{"formula": "ordered AlP0.5Sb0.5", "sg": "P-4m2", "case": "-0.75% uniaxial strain along [001]", "xc": "PBEsol on HSE06 bands with spin–orbit coupling", "average μh normal to the stress axis at room temperature [cm²/(V s)]": 712.3}